{"compound": "C14H7F4NO", "space_group": "P-1", "method": "r²SCAN+rVV10", "average Bader volume per C atom [Å^3]": 8.9, "average Bader volume per H atom [Å^3]": 6.3, "average Bader volume per O atom [Å^3]": 15.3, "average Bader volume per N atom [Å^3]": 15.3, "average Bader volume per F atom [Å^3]": 15.0}
{"compound": "Sr2MnPd3As4", "space_group": "P-4m2", "method": "DFT (r2SCAN)", "average Bader volume per Sr atom [Å^3]": 18.4, "average Bader volume per Mn atom [Å^3]": 14.4, "average Bader volume per Pd atom [Å^3]": 20.4, "average Bader volume per As atom [Å^3]": 22.4}
{"compound": "La4CoSn2", "space_group": "P21/m", "method": "DFT (r2SCAN)", "average Bader volume per La atom [Å^3]": 27.5, "average Bader volume per Co atom [Å^3]": 21.6, "average Bader volume per Sn atom [Å^3]": 43.4}
{"compound": "La2Rh4Ge3", "space_group": "Cmce", "method": "DFT (r2SCAN)", "average Bader volume per La atom [Å^3]": 19.9, "average Bader volume per Rh atom [Å^3]": 18.8, "average Bader volume per Ge atom [Å^3]": 16.0}
{"compound": "C9H19ClN2O2S2Si", "space_group": "Pc", "method": "r²SCAN+rVV10", "average Bader volume per Cl atom [Å^3]": 34.3}
{"compound": "Ti2Fe2RhIrGa2", "space_group": "P-4m2", "method": "DFT (r2SCAN)", "average Bader volume per Ti atom [Å^3]": 8.8, "average Bader volume per Fe atom [Å^3]": 12.8, "average Bader volume per Rh atom [Å^3]": 18.1, "average Bader volume per Ir atom [Å^3]": 20.4, "average Bader volume per Ga atom [Å^3]": 11.8}
{"compound": "CsLuO8W2", "space_group": "P2/c", "method": "DFT (r2SCAN)", "average Bader volume per Cs atom [Å^3]": 33.9, "average Bader volume per Lu atom [Å^3]": 11.3, "average Bader volume per W atom [Å^3]": 9.5, "average Bader volume per O atom [Å^3]": 14.4}
{"compound": "Br5CuMn", "space_group": "C2/c", "method": "r²SCAN+U+rVV10", "average Bader volume per Cu atom [Å^3]": 13.3, "average Bader volume per Mn atom [Å^3]": 10.8, "average Bader volume per Br atom [Å^3]": 32.9}
{"compound": "Cr3Rh", "space_group": "Pm-3n", "method": "DFT (r2SCAN)", "average Bader volume per Cr atom [Å^3]": 11.5, "average Bader volume per Rh atom [Å^3]": 18.9}
{"compound": "C16H14F3NO3", "space_group": "P-1", "method": "r²SCAN+rVV10", "average Bader volume per C atom [Å^3]": 8.9, "average Bader volume per H atom [Å^3]": 6.2, "average Bader volume per O atom [Å^3]": 13.5, "average Bader volume per N atom [Å^3]": 11.0, "average Bader volume per F atom [Å^3]": 15.4}
{"compound": "Al3Mg3PdSi2", "space_group": "P-62m", "method": "DFT (r2SCAN)", "average Bader volume per Mg atom [Å^3]": 6.1, "average Bader volume per Pd atom [Å^3]": 35.1, "average Bader volume per Al atom [Å^3]": 10.0, "average Bader volume per Si atom [Å^3]": 35.3}
{"compound": "Ag2La3Pd4", "space_group": "C2/m", "method": "DFT (r2SCAN)", "average Bader volume per La atom [Å^3]": 22.2, "average Bader volume per Pd atom [Å^3]": 23.8, "average Bader volume per Ag atom [Å^3]": 22.4}
{"compound": "Li4MnHfO6", "space_group": "C2", "method": "r²SCAN+U", "average Bader volume per Li atom [Å^3]": 3.0, "average Bader volume per Mn atom [Å^3]": 6.6, "average Bader volume per Hf atom [Å^3]": 9.7, "average Bader volume per O atom [Å^3]": 13.7}
{"compound": "KAgGaF6", "space_group": "C2", "method": "DFT (r2SCAN)", "average Bader volume per K atom [Å^3]": 20.6, "average Bader volume per Ag atom [Å^3]": 16.2, "average Bader volume per Ga atom [Å^3]": 6.5, "average Bader volume per F atom [Å^3]": 16.1}
{"compound": "HfTi2Zr6", "space_group": "P6/mmm", "method": "DFT (r2SCAN)", "average Bader volume per Hf atom [Å^3]": 21.0, "average Bader volume per Zr atom [Å^3]": 23.4, "average Bader volume per Ti atom [Å^3]": 15.6}
{"compound": "BaPdSb", "space_group": "I4_1md", "method": "r²SCAN+rVV10", "average Bader volume per Ba atom [Å^3]": 27.3, "average Bader volume per Pd atom [Å^3]": 27.1, "average Bader volume per Sb atom [Å^3]": 33.1}
{"compound": "CoFeGeMn", "space_group": "F-43m", "method": "DFT (r2SCAN)", "average Bader volume per Mn atom [Å^3]": 10.0, "average Bader volume per Fe atom [Å^3]": 11.2, "average Bader volume per Co atom [Å^3]": 11.2, "average Bader volume per Ge atom [Å^3]": 13.2}
{"compound": "Se11Ta2Tl4", "space_group": "P-1", "method": "r²SCAN+rVV10", "average Bader volume per Tl atom [Å^3]": 29.8, "average Bader volume per Ta atom [Å^3]": 13.1, "average Bader volume per Se atom [Å^3]": 30.3}
{"compound": "In3Mg3Ni2Pt", "space_group": "P-62m", "method": "DFT (r2SCAN)", "average Bader volume per Mg atom [Å^3]": 5.8, "average Bader volume per Ni atom [Å^3]": 19.2, "average Bader volume per Pt atom [Å^3]": 30.1, "average Bader volume per In atom [Å^3]": 23.1}
{"compound": "Rb5InS4", "space_group": "P21/m", "method": "r²SCAN+rVV10", "average Bader volume per Rb atom [Å^3]": 29.2, "average Bader volume per In atom [Å^3]": 20.2, "average Bader volume per S atom [Å^3]": 40.3}
{"compound": "Zr2FeCo3", "space_group": "P63/mmc", "method": "DFT (r2SCAN)", "average Bader volume per Zr atom [Å^3]": 14.0, "average Bader volume per Fe atom [Å^3]": 13.5, "average Bader volume per Co atom [Å^3]": 14.6}
{"compound": "AuBiCl6Na2", "space_group": "P1", "method": "r²SCAN+rVV10", "average Bader volume per Na atom [Å^3]": 9.2, "average Bader volume per Bi atom [Å^3]": 20.6, "average Bader volume per Au atom [Å^3]": 29.1, "average Bader volume per Cl atom [Å^3]": 32.7}
{"compound": "Al3Mg2S8Ti", "space_group": "R-3m", "method": "DFT (r2SCAN)", "average Bader volume per Mg atom [Å^3]": 6.3, "average Bader volume per Al atom [Å^3]": 4.8, "average Bader volume per Ti atom [Å^3]": 9.8, "average Bader volume per S atom [Å^3]": 29.0}
{"compound": "Ge3La3Sc2", "space_group": "P6_3/mcm", "method": "DFT (r2SCAN)", "average Bader volume per La atom [Å^3]": 26.4, "average Bader volume per Sc atom [Å^3]": 14.4, "average Bader volume per Ge atom [Å^3]": 33.5}
{"compound": "AlLa2Ni8Rh", "space_group": "Cmmm", "method": "DFT (r2SCAN)", "average Bader volume per La atom [Å^3]": 19.4, "average Bader volume per Ni atom [Å^3]": 13.9, "average Bader volume per Rh atom [Å^3]": 17.4, "average Bader volume per Al atom [Å^3]": 8.8}
{"compound": "AgAl2Au2Cu2", "space_group": "C2/m", "method": "DFT (r2SCAN)", "average Bader volume per Cu atom [Å^3]": 14.5, "average Bader volume per Ag atom [Å^3]": 17.4, "average Bader volume per Au atom [Å^3]": 21.6, "average Bader volume per Al atom [Å^3]": 7.2}
{"compound": "ordered Sr0.5Ca0.5Ga2", "space_group": "Imm2", "method": "DFT (r2SCAN)", "average Bader volume per Sr atom [Å^3]": 19.2, "average Bader volume per Ca atom [Å^3]": 15.1, "average Bader volume per Ga atom [Å^3]": 24.8}
{"compound": "C32H22As2N4O2", "space_group": "P-1", "method": "r²SCAN+rVV10", "average Bader volume per C atom [Å^3]": 11.2, "average Bader volume per H atom [Å^3]": 6.4, "average Bader volume per As atom [Å^3]": 10.1, "average Bader volume per O atom [Å^3]": 16.4, "average Bader volume per N atom [Å^3]": 16.9}
{"compound": "thallium(I) orthoborate (Tl3BO3)", "space_group": "P6_3/m", "method": "DFT (r2SCAN)", "average Bader volume per Tl atom [Å^3]": 30.0, "average Bader volume per B atom [Å^3]": 1.8, "average Bader volume per O atom [Å^3]": 15.0}
{"compound": "Mg3PtRh2", "space_group": "Cmmm", "method": "DFT (r2SCAN)", "average Bader volume per Mg atom [Å^3]": 5.1, "average Bader volume per Rh atom [Å^3]": 24.1, "average Bader volume per Pt atom [Å^3]": 26.1}
{"compound": "N2PSiTi4", "space_group": "P-6m2", "method": "DFT (r2SCAN)", "average Bader volume per Ti atom [Å^3]": 8.9, "average Bader volume per Si atom [Å^3]": 20.7, "average Bader volume per P atom [Å^3]": 18.4, "average Bader volume per N atom [Å^3]": 11.6}
{"compound": "Ge4Li9", "space_group": "Cmcm", "method": "DFT (r2SCAN)", "average Bader volume per Li atom [Å^3]": 3.8, "average Bader volume per Ge atom [Å^3]": 41.8}